DFT results

Cu1 Mg1 O1 S1 (Pmmm, no. 47) by DFT (PBE) => average volume per atom 15 Å³/atom
Bi4 K6 Mn1 Na3 (P63/mmc, no. 194) by DFT (PBE) => average volume per atom 37 Å³/atom